First-principles data

At the DFT-HSE06 level, monoclinic WTlOI₃Br (#8) (remark: doubtful: it includes the strain energy of another functional's geometry) shows a ΔE_f of -0.77 eV atom⁻¹.
At the DFT-PBEsol level, hexagonal BaY (#194) shows a ΔE_f of 0.26 eV atom⁻¹.
According to MACE-MPA-0 (machine-learned potential), HfZr2B6 (P6/mmm) has a ΔE_f of -1.01 eV atom⁻¹.
At the PET-OMat-S (machine-learned potential) level, tetragonal SnAgSb (#129) shows a ΔE_f of 0.08 eV atom⁻¹.